Within a collision-limit estimate on ωB97M-V//PBE0-D3(BJ), the gas-phase reaction AgCl(py) → AgCl + pyridine (py: pyridine) (remark: not checked against measurements) is found to have a log10 of the upper limit to the high-pressure-limit rate constant (s⁻¹) at 200 °C of 4.0, a log10 of the upper limit to the high-pressure-limit rate constant (s⁻¹) at 300 °C of 6.4 and a log10 of the upper limit to the high-pressure-limit rate constant (s⁻¹) at 400 °C of 8.0.

the gas-phase reaction GaMe3(thf) → GaMe3 + THF (thf: tetrahydrofuran) was studied in a collision-limit estimate on r2SCAN-D4//PBE0-D3(BJ) (remark: not checked against measurements), where its log10 of the upper limit to the high-pressure-limit rate constant (s⁻¹) at 200 °C equals 11.6 and its log10 of the upper limit to the high-pressure-limit rate constant (s⁻¹) at 300 °C equals 12.7.

Within a collision-limit estimate on ωB97M-V//PBE0-D3(BJ), the gas-phase reaction YCl2(NEt2) → YCl2 + NEt2 (remark: not checked against measurements) is found to have a log10 of the upper limit to the high-pressure-limit rate constant (s⁻¹) at 200 °C of -22.0, a log10 of the upper limit to the high-pressure-limit rate constant (s⁻¹) at 300 °C of -14.8 and a log10 of the upper limit to the high-pressure-limit rate constant (s⁻¹) at 400 °C of -9.7.

the gas-phase reaction SbCl3(NH2Me) → SbCl3 + MeNH2 was studied in a collision-limit estimate on ωB97M-V//PBE0-D3(BJ) (remark: not checked against measurements), where its log10 of the upper limit to the high-pressure-limit rate constant (s⁻¹) at 200 °C equals 11.8 and its log10 of the upper limit to the high-pressure-limit rate constant (s⁻¹) at 300 °C equals 12.8.

the gas-phase reaction CoCp(cod) → CoCp + cod (cod: 1,5-cyclooctadiene) was studied in a collision-limit estimate on ωB97M(2)//PBE0-D3(BJ) (remark: not checked against measurements; far from the other functionals), where its log10 of the upper limit to the high-pressure-limit rate constant (s⁻¹) at 200 °C equals -27.9, its log10 of the upper limit to the high-pressure-limit rate constant (s⁻¹) at 300 °C equals -19.5 and its log10 of the upper limit to the high-pressure-limit rate constant (s⁻¹) at 400 °C equals -13.6.

Within a collision-limit estimate on ωB97M-V//PBE0-D3(BJ), the gas-phase reaction Zr(NMe2)3(OtBu) → Zr(NMe2)3 + OtBu (remark: not checked against measurements) is found to have a log10 of the upper limit to the high-pressure-limit rate constant (s⁻¹) at 200 °C of -35.5, a log10 of the upper limit to the high-pressure-limit rate constant (s⁻¹) at 300 °C of -25.8 and a log10 of the upper limit to the high-pressure-limit rate constant (s⁻¹) at 400 °C of -19.1.

Within a collision-limit estimate on ωB97M(2)//PBE0-D3(BJ), the gas-phase reaction SnH3Et → SnH3 + Et (remark: not checked against measurements) is found to have a log10 of the upper limit to the high-pressure-limit rate constant (s⁻¹) at 200 °C of -11.5, a log10 of the upper limit to the high-pressure-limit rate constant (s⁻¹) at 300 °C of -6.2 and a log10 of the upper limit to the high-pressure-limit rate constant (s⁻¹) at 400 °C of -2.5.

Within a collision-limit estimate on CCSD(T)//PBE0-D3(BJ), the gas-phase reaction Ag(OEt) → Ag + OEt (remark: not checked against measurements) is found to have a log10 of the upper limit to the high-pressure-limit rate constant (s⁻¹) at 200 °C of -4.1, a log10 of the upper limit to the high-pressure-limit rate constant (s⁻¹) at 300 °C of -0.5 and a log10 of the upper limit to the high-pressure-limit rate constant (s⁻¹) at 400 °C of 2.0.

Within a collision-limit estimate on CCSD(T)//PBE0-D3(BJ), the gas-phase reaction Zr(SiH3)(NMe2)3 → Zr(SiH3)(NMe2)2 + NMe2 (remark: not checked against measurements) is found to have a log10 of the upper limit to the high-pressure-limit rate constant (s⁻¹) at 200 °C of -23.5, a log10 of the upper limit to the high-pressure-limit rate constant (s⁻¹) at 300 °C of -15.8 and a log10 of the upper limit to the high-pressure-limit rate constant (s⁻¹) at 400 °C of -10.4.

Within a collision-limit estimate on ωB97M-V//PBE0-D3(BJ), the gas-phase reaction [Be(OEt)2]2 → 2 Be(OEt)2 (remark: not checked against measurements) is found to have a log10 of the upper limit to the high-pressure-limit rate constant (s⁻¹) at 200 °C of -4.9, a log10 of the upper limit to the high-pressure-limit rate constant (s⁻¹) at 300 °C of -0.4 and a log10 of the upper limit to the high-pressure-limit rate constant (s⁻¹) at 400 °C of 2.8.

Within a collision-limit estimate on ωB97M-V//PBE0-D3(BJ), the gas-phase reaction In(nPr)3 → In(nPr)2 + nPr (remark: not checked against measurements) is found to have a log10 of the upper limit to the high-pressure-limit rate constant (s⁻¹) at 200 °C of -7.0, a log10 of the upper limit to the high-pressure-limit rate constant (s⁻¹) at 300 °C of -2.1 and a log10 of the upper limit to the high-pressure-limit rate constant (s⁻¹) at 400 °C of 1.4.

Within a collision-limit estimate on ωB97M(2)//PBE0-D3(BJ), the gas-phase reaction Nb(SiH3)F4 → NbF4 + SiH3 (remark: not checked against measurements) is found to have a log10 of the upper limit to the high-pressure-limit rate constant (s⁻¹) at 200 °C of -2.1, a log10 of the upper limit to the high-pressure-limit rate constant (s⁻¹) at 300 °C of 1.3 and a log10 of the upper limit to the high-pressure-limit rate constant (s⁻¹) at 400 °C of 3.7.

the gas-phase reaction V(iPr)Cl3 → VCl3 + iPr was studied in a collision-limit estimate on CCSD(T)//PBE0-D3(BJ) (remark: not checked against measurements; the program warned about an electronic state), where its log10 of the upper limit to the high-pressure-limit rate constant (s⁻¹) at 200 °C equals -2.3, its log10 of the upper limit to the high-pressure-limit rate constant (s⁻¹) at 300 °C equals 1.5 and its log10 of the upper limit to the high-pressure-limit rate constant (s⁻¹) at 400 °C equals 4.1.

the gas-phase reaction Ti(GeH3)Cl3 → TiCl3 + GeH3 was studied in a collision-limit estimate on CCSD(T)//PBE0-D3(BJ) (remark: not checked against measurements), where its log10 of the upper limit to the high-pressure-limit rate constant (s⁻¹) at 200 °C equals -0.6, its log10 of the upper limit to the high-pressure-limit rate constant (s⁻¹) at 300 °C equals 2.7 and its log10 of the upper limit to the high-pressure-limit rate constant (s⁻¹) at 400 °C equals 5.0.

Within a collision-limit estimate on ωB97M(2)//PBE0-D3(BJ), the gas-phase reaction CdMe2 → CdMe + Me (remark: not checked against measurements) is found to have a log10 of the upper limit to the high-pressure-limit rate constant (s⁻¹) at 200 °C of -11.3, a log10 of the upper limit to the high-pressure-limit rate constant (s⁻¹) at 300 °C of -6.2 and a log10 of the upper limit to the high-pressure-limit rate constant (s⁻¹) at 400 °C of -2.5.

the gas-phase reaction TiBr(NMe2)3 → TiBr(NMe2)2 + NMe2 was studied in a collision-limit estimate on ωB97M(2)//PBE0-D3(BJ) (remark: not checked against measurements), where its log10 of the upper limit to the high-pressure-limit rate constant (s⁻¹) at 200 °C equals -17.6, its log10 of the upper limit to the high-pressure-limit rate constant (s⁻¹) at 300 °C equals -10.9 and its log10 of the upper limit to the high-pressure-limit rate constant (s⁻¹) at 400 °C equals -6.3.